{"compound": "interstitial O near the interface of amorphous Al2O3 on amorphous InGa3Zn2O8", "system": "4.4 Å into the amorphous InGa3Zn2O8 from interface 1, bonded to 1 In + 2 O at charge +2, bonded to 1 Ga + 1 In + 1 Zn at charge -2", "method": "HSE06", "remark": "one site in one model; the defect moves or rebonds away from this site; its depth differs with its charge; this method missed its lab check; includes rebonding", "configuration-coordinate difference ΔQ between the 0 and -2 charge states [amu^½ Å]": 15.0}
{"compound": "pristine (110) surface of rutile SnO2", "system": "ordered monolayer of the thiol C12H23F3S (R-SH → RS* + H*, R = 12,12,12-trifluorododecyl, H* on a surface anion)", "method": "r²SCAN+rVV10 on rev-vdW-DF2 geometries", "remark": "not checked against measurements; sensitive to the slab's thickness; a small difference, which magnifies errors", "energy change per molecule added on taking the packing density from 2.33 to 3.11 per nm² (negative if energy is released) [eV]": -2.6, "energy change per molecule added on taking the packing density from 3.11 to 4.66 per nm² (negative if energy is released) [eV]": -0.8}
{"compound": "clean W(110) surface", "system": "surface W atom (bonded to 10 W, and to 2 C of the adsorbate; 0.1 Å below the adsorbate-free surface's top heavy atom) beside intact adsorbed hexafluorobutadiene, coverage 0.88 per nm²", "method": "r²SCAN ΔSCF on r²SCAN+rVV10 geometries", "remark": "its lab check passed, but had no case like this; at best metastable, as a reacted form is lower", "W 4f7/2 core-level binding energy relative to EF (calibrated against one experimental peak) [eV]": 30.74, "XPS chemical shift of W 4f7/2 from the substrate component [eV]": -0.65, "initial-state contribution to the W 4f7/2 core-level shift relative to the substrate peak [eV]": -0.59, "relaxation contribution to the W 4f7/2 chemical shift with respect to the substrate peak [eV]": -0.06}
{"compound": "ordered Hf0.5Zr0.5O2", "space_group": "Cmmm", "system": "interstitial Pd atom (Pd_i)", "method": "r²SCAN with HSE06 band edges", "remark": "a lower state may be missing; less sure for a partly filled d or f shell; a charge may not be stable; the host's gap may be too narrow", "(2+/1+) double donor level above the valence band [eV]": 2.60, "(2+/1+) double donor level below the conduction band [eV]": 2.70, "(1+/0) donor level above the valence band [eV]": 2.80, "(1+/0) donor level below the conduction band [eV]": 2.50}
{"compound": "LaCl3(10-10) surface", "system": "top La atom (originally bonded to 8 Cl) carrying 1 DME (DME = 1,2-dimethoxyethane), 1.96 nm² cell", "method": "r²SCAN+rVV10", "Bader charge of the La atom [e]": 2.19, "sum of the Bader charges of the ligands [e]": 0.08, "displacement of the La atom toward the vacuum [angstrom]": 0.26, "shortest bond length between the La atom and the surface [angstrom]": 2.90, "number of remaining La–surface bonds": 7}
{"compound": "amorphous indium gallium zinc oxide with an atomic ratio of In:Ga:Zn = 5:1:3", "system": "In atom (neighbours O at 2.04, 2.11, 2.22 and 2.23 Å; H at 1.84 Å; nearest metal In at 3.14 Å; 1.84 Å from the defect) at an O vacancy with one H 2.5 Å away (charge -1; as H on metal; the missing O was bonded to 2 In, 1 Ga and 1 Zn; the metals nearest to the vacant site are In at 1.8 Å, In at 1.9 Å, In at 2.7 Å, In at 3.3 Å and Ga at 3.6 Å)", "method": "r2SCAN", "remark": "such values missed their lab check, which had only other elements; a learned potential made the glass; it may ionize in a larger cell; metals trap two of the electrons, and in HSE06 such forms are almost never as stable as charge +1", "¹¹⁵In quadrupole coupling C_Q (eQV_zz/h) [MHz]": 275, "η (EFG)": 0.57}
{"compound": "amorphous SiO2 surface with 4.1 OH nm⁻²", "system": "etch step (*O)3Si(OH) + HF(g) + HF(g) → (*O)3SiF + HF(g) + H2O(g) (HF replacing OH, with a second HF as the proton's relay), at a site where one Si atom starts bonded to O at 1.59, O at 1.61, O at 1.64, O at 1.65 Å, 1.45 nm² cell", "method": "transition-state theory on r²SCAN+rVV10", "remark": "this method missed its lab check on barriers; one patch of a glass that a learned potential made; one site of one small amorphous model; the products lie above the transition state; the surface is metastable, as it has a lower form", "log10 of the rate constant (s⁻¹) from the adsorbed state at 25 °C": -7.5, "log10 of the rate constant (s⁻¹) from the adsorbed state at 250 °C": 0.9, "log10 of the rate constant (s⁻¹) from the adsorbed state at 600 °C": 5.3}
{"compound": "wurtzite AlN", "space_group": "P63mc", "system": "Y on Al's site next to Zn on Al's site, in its lowest form at each charge", "method": "r2SCAN", "remark": "its two charges lie on unlike sites or axes; one charge would lose its carrier to a band; not checked against measurements", "(1+/0) donor level above the valence band [eV]": -0.07, "pressure coefficient of the (+1/0) transition level relative to the valence band maximum [meV/GPa]": -1, "shift per unit pressure of the (+1/0) trap depth measured from the conduction band edge, EC − ET [meV/GPa]": 43}
{"compound": "amorphous indium gallium zinc oxide with an atomic ratio of In:Ga:Zn = 1:4:1", "system": "O atom (bonded to 2 Ga and 1 Zn; 3.03 Å from the defect) at interstitial H (charge +1; as a hydroxyl; nearest metals Ga at 2.3 Å, Ga at 2.4 Å, Zn at 2.5 Å, Zn at 2.6 Å and Ga at 3.1 Å)", "method": "r2SCAN", "remark": "such values missed their lab check; a learned potential made the glass; the sign means little, as η is near 1", "nuclear quadrupole coupling constant C_Q of ¹⁷O [MHz]": -4.93, "η (EFG)": 0.98}
{"compound": "clean Pd(111) surface", "system": "surface Pd atom (bonded to 9 Pd, and to Zn of the adsorbate; level with the adsorbate-free surface's top heavy atom; one of 3 alike) beside the adsorbed product of the step ZnEt2 → ZnEt* + Et*, coverage 0.95 per nm²", "method": "RPBE ΔSCF on r²SCAN+rVV10 geometries", "remark": "its lab check passed, but had no case like this; the product may have lower forms", "Pd 3d5/2 core-level binding energy relative to EF (calibrated against one experimental peak) [eV]": 335.08, "XPS chemical shift of Pd 3d5/2 from the substrate component [eV]": 0.00}
{"compound": "Ru(0001), with a quarter layer of O in hcp hollows (2×2)", "system": "band of the umbrella of CH3 bonded to Al (one mode per cell) at the reacting site after the step AlMe3 → AlMe2* + Me*, 1.0 nm² cell", "method": "rev-vdW-DF2", "remark": "such values missed their lab check in r2SCAN+rVV10; the product may have lower forms", "band position (harmonic approximation) [cm⁻¹]": 1170}
{"compound": "In-Zn-O in the amorphous phase (In:Zn at. ratio 1:5)", "system": "O atom (bonded to 1 In and 3 Zn; 2.69 Å from the defect) at interstitial H (charge -1; as H on metal; nearest metals Zn at 1.6 Å, In at 1.9 Å, Zn at 2.2 Å, Zn at 3.1 Å and In at 3.2 Å)", "method": "r2SCAN", "remark": "not checked against measurements; a learned potential made the glass; usually not the lowest form at this charge; includes a lasting rearrangement of the glass; without the cell's charged background, about 0.2 eV higher per unit of positive charge; with the core hole its sign may differ", "O 1s BE shift (initial state only) vs. mean O BE of the defect-free film [eV]": 0.21, "O 1s BE shift (initial state only, same atom, defective minus pristine) [eV]": 0.17}
{"compound": "the reaction Rh(CO)* → Rh* + CO* on Si-terminated MnP-type RhSi(011) (axes b < a < c) precovered with 2.5 Cl per nm²", "system": "1.58 nm² cell", "method": "r²SCAN+rVV10//rev-vdW-DF2", "remark": "the same calculation in rev-vdW-DF2 missed its lab check on clean surfaces' barriers", "forward barrier Ea,fwd, referenced to the adsorbed reactant [eV]": 1.55, "reverse activation energy relative to the separately adsorbed products [eV]": 0.72, "ΔEa,app (covered − clean), with gas-phase reference states [eV]": 0.14}
{"compound": "surface reaction SiHCl3(ad) → SiCl3(ad) + H(ad) on the Si termination of tetragonal MoSi2(112) in the presence of preadsorbed Si (16.9 atoms per nm²)", "system": "1.24 nm² cell", "method": "rev-vdW-DF2", "remark": "the layer has a lower arrangement that the search missed; the surface itself rearranges; counts from the reactant's rearranged layer", "breaking Si-H bond distance at the TS [angstrom]": 1.58, "abs(ν_imag) at the TS, rigid slab [cm⁻¹]": 377, "Q_ads^TS (Bader, net) [e]": -0.24, "zero-point energy correction to the forward activation energy [eV]": -0.08}
{"compound": "substitutional N on an O site with added H near the amorphous Al2O3/amorphous InGaZnO4 interface", "system": "2.7 Å into the amorphous InGaZnO4 from interface 2", "method": "r2SCAN", "remark": "one site in one model; includes a wider rearrangement of the stack; the passivant doesn't stay bonded at the defect; an unsure charge correction; its depth differs with its charge; not checked against measurements", "binding energy of H relative to a free H atom (positive if bound), charge state +2 before and after binding [eV]": 3.65}
{"compound": "carbon vacancy close to the interface between a SiO2 overlayer and 4H-SiC(1-100)", "system": "0.2 Å into the 4H-SiC from interface 2, at a site bonded to 1 O + 3 Si", "method": "HSE06", "remark": "one site in one model; one charge is only metastable; the defect moves or rebonds away from this site; includes a wider rearrangement of the stack; this method missed its lab check", "trap energy ET − EV for the 0/-2 transition, with respect to the a-SiO2 valence band [eV]": 6.34, "separation between the amorphous SiO2 conduction-band edge and the 0/-2 trap level, EC − Et [eV]": 1.13, "Et − Ev (-1/-2), 4H-SiC [eV]": 3.63, "energy of the 4H-SiC CBM above the -1/-2 transition level [eV]": -0.49, "trap energy ET − EV for the -1/-2 transition, with respect to the a-SiO2 valence band [eV]": 6.12, "separation between the amorphous SiO2 conduction-band edge and the -1/-2 trap level, EC − Et [eV]": 1.35}
{"compound": "amorphous indium gallium zinc oxide with an atomic ratio of In:Ga:Zn = 5:1:6", "system": "Zn atom (bonded to 4 O; 3.13 Å from the defect) at interstitial H (charge +1; as a hydroxyl; nearest metals Zn at 2.4 Å, In at 2.5 Å, In at 2.6 Å, In at 2.7 Å and In at 3.0 Å)", "method": "HSE06 on r²SCAN geometries", "remark": "such values missed their lab check; a learned potential made the glass; the structure isn't a minimum in HSE06", "electric quadrupole interaction constant C_Q(⁶⁷Zn) [MHz]": 14.2}
{"compound": "gaseous TiCp(OMe)2", "system": "name: (cyclopentadienyl)dimethoxotitanium", "method": "binary-encounter-Bethe (BEB) theory on G0W0 levels//ωB97X-D3(BJ)", "remark": "not checked against measurements", "total electron-impact ionization cross section at the peak [Å²]": 26.0, "electron energy E_max at peak ionization cross section [eV]": 77}
{"compound": "clean GaAs(110) slab", "system": "Cl atom (bonded to Al, and to Ga of the surface) of intact adsorbed AlMe2Cl, coverage 0.74 per nm²", "method": "HSE06 ΔSCF on r²SCAN+rVV10 geometries", "remark": "not checked against measurements", "ΔEB(Cl 2p3/2) relative to gaseous Me2AlCl, Cl bonded to Al [eV]": -1.35}
{"compound": "Mo2C", "space_group": "Pbcn", "system": "ζ-Fe2N-type structure, axes a < c < b, in tension along [010], other stresses relaxed", "method": "r2SCAN", "min. phonon freq. (10% tensile strain, small-supercell q-points, excl. Γ acoustic modes, imaginary if < 0) [THz]": 1.72}
{"compound": "amorphous In-Zn oxide (In:Zn = 2:1)", "system": "In atom (with a share of the trapped electrons; neighbours O at 2.13, 2.18, 2.20 and 2.23 Å; nearest metal In at 2.85 Å; 1.86 Å from the defect) at an O vacancy holding one H (charge -1; as H on metal; the missing O was bonded to 3 In; nearest metals In at 1.9 Å, In at 2.0 Å, In at 2.7 Å, Zn at 3.0 Å and Zn at 3.1 Å)", "method": "HSE06 on r²SCAN geometries", "remark": "such values missed their lab check, which had only other elements; a learned potential made the glass; it may ionize in a larger cell; metals trap two of the electrons, and in HSE06 such forms are almost never as stable as charge +1", "¹¹⁵In quadrupole coupling C_Q (eQV_zz/h) [MHz]": -179, "η (EFG)": 0.12}
{"compound": "porous organosilicate glass (SiCOH) with two methyl groups to three Si (modelled as Si27C18O45H54)", "system": "one NO molecule, at one cell's lowest site, centred 2.82 Å from the nearest atom of the undisturbed glass, closest contact N to H 2.67 Å", "method": "PBE0-D3(BJ) on r²SCAN+rVV10 geometries", "remark": "not checked against measurements; the glass is a bond-switching model; the search can miss sites where the gas takes an electron or reacts", "solution energy (relative to the free gas, negative if bound) [eV]": -0.21}
{"compound": "[Sn(C6H4O2)2]²⁻(aq)", "system": "distorted seesaw, singlet, ligand bound by 4 phenolic O; ligand, in any protonation state: catecholate", "method": "B3LYP-D4/C-PCM with no outer waters", "E_ZPE [kJ mol⁻¹]": 449.8, "tin coordination number (CN)": 4}
{"compound": "rhombohedral LaAlO3", "system": "Sr–Mg complex (Sr_La–Mg_Al), in its lowest form at each charge", "method": "HSE06", "remark": "rough, as the host's stress is far from linear; the pair may not be bound; not checked against measurements", "relaxation volume for q = -2, EF at the VBM [Å^3]": 8.3, "relaxation volume of the defect with charge -2, electron chemical potential at the CBM [Å^3]": 11.2, "strain derivative of the defect formation energy, dE_f/dε, for biaxial tension in the (001) plane, q = -2, EF at the VBM [meV/%]": -147, "strain sensitivity of the defect formation energy under [100] uniaxial tensile stress, signed minimum over orientations (q = -2, Fermi level at VBM) [meV/%]": -46, "upper limit over orientations of the formation energy vs. tensile strain slope, uniaxial stress along [100], charge -2, Fermi energy at the valence band edge [meV/%]": -25}